## La₆Co₂Pt (space group P3̄1m, #162)
r2SCAN+rVV10 results
elastic constant (C11): 47.6 GPa
elastic constant (C12): 19.5 GPa
elastic constant (C13): 11.9 GPa
elastic constant (C33): 28.1 GPa
elastic constant (C44): 3.0 GPa
elastic constant (C15): 2.9 GPa

## Sc₆GaAs₂S₃ (space group C2/m, #12)
r2SCAN results
elastic constant (C46): -13.1 GPa

## K₂CdPb (space group Cmcm, #63)
r2SCAN results
elastic constant (C11): 29.3 GPa
elastic constant (C12): 5.3 GPa
elastic constant (C13): 5.0 GPa
elastic constant (C22): 28.0 GPa
elastic constant (C23): 13.0 GPa
elastic constant (C33): 24.1 GPa

## Na2Pb3Br8 (space group C2/m)
r2SCAN+rVV10 results
elastic constant (C11): 24.3 GPa
elastic constant (C12): 13.6 GPa
elastic constant (C13): 16.3 GPa
elastic constant (C22): 27.9 GPa
elastic constant (C23): 16.8 GPa
elastic constant (C33): 29.3 GPa

## BaLaSi₂ (space group Cmcm, #63)
r2SCAN results
elastic constant (C44): 24.9 GPa
elastic constant (C55): 53.6 GPa
elastic constant (C66): 32.4 GPa

## YPtGe₂ (space group Cmcm, #63)
r2SCAN results
elastic constant (C44): 34.4 GPa
elastic constant (C55): 40.8 GPa
elastic constant (C66): 46.7 GPa

## Y₂FeB₁₀ (space group Pbam, #55)
r2SCAN results
elastic constant (C44): 80.4 GPa
elastic constant (C55): 71.9 GPa
elastic constant (C66): 223 GPa

## AsP₃ (space group Pm, #6)
r2SCAN+rVV10 results
elastic constant (C46): 3.9 GPa

## MnSbSe₂I (space group C2/m, #12)
r2SCAN+rVV10 results
elastic constant (C46): 5.6 GPa

## KCr₅Se₈ (space group C2/m, #12)
r2SCAN results
elastic constant (C46): 7.9 GPa

## NbVAs (space group Pnma, #62)
r2SCAN results
elastic constant (C44): 116 GPa
elastic constant (C55): 82.6 GPa
elastic constant (C66): 132 GPa

## Ba₂PH (space group P2₁/c, #14)
r2SCAN+rVV10 results
elastic constant (C11): 45.8 GPa
elastic constant (C12): 29.4 GPa
elastic constant (C13): 16.2 GPa
elastic constant (C22): 73.4 GPa
elastic constant (C23): 22.0 GPa
elastic constant (C33): 52.8 GPa

## EuHCl (space group P4/nmm, #129)
r2SCAN results
elastic constant (C11): 85.3 GPa
elastic constant (C12): 25.6 GPa
elastic constant (C13): 31.5 GPa
elastic constant (C33): 63.5 GPa
elastic constant (C44): 31.6 GPa
elastic constant (C66): 35.0 GPa

## Hf₃Ru₃Ge₂Si (space group P6̄2m, #189)
r2SCAN results
elastic constant (C11): 352 GPa
elastic constant (C12): 134 GPa
elastic constant (C13): 144 GPa
elastic constant (C33): 307 GPa
elastic constant (C44): 121 GPa

## Mg3PtAg2 (space group P-3m1)
r2SCAN results
elastic constant (C11): 155 GPa
elastic constant (C12): 64.2 GPa
elastic constant (C13): 47.6 GPa
elastic constant (C33): 166 GPa
elastic constant (C44): 29.7 GPa
elastic constant (C14): -21.5 GPa

## La₃Co₂Si₄ (space group C2/m, #12)
r2SCAN results
elastic constant (C44): 49.4 GPa
elastic constant (C55): 45.5 GPa
elastic constant (C66): 71.6 GPa
elastic constant (C15): 9.6 GPa
elastic constant (C25): 7.4 GPa
elastic constant (C35): 10.0 GPa